## Y₄IrGa₁₂ (Im-3m, No. 229)
r2SCAN meta-GGA results
bulk modulus: 91 GPa